Task: estimate the HSE06 result for the (10$\bar{2}$) facet of LuTa$_{3}$O$_{9}$ in P2$_{1}$/m (top layer 2 O, then 2 O and O, from the bulk band edges).
Answer: ionization energy 8.72 eV